According to r2SCAN, Y5ScS6 (C2/m) has an Y 4d orbital occupancy per atom of 2.2, a Sc 3d orbital occupancy per atom of 1.9, an occupied Sc 3d band centre relative to E_F of -3.27 eV, a S 3p orbital occupancy per atom of 4.7 and an occupied S 3p band centre relative to E_F of -5.60 eV.
At the r2SCAN+rVV10 level, Y6As5 (#12) shows a mean Bader basin volume V_Bader of Y of 18.8 Å^3 and a mean Bader basin volume V_Bader of As of 34.0 Å^3.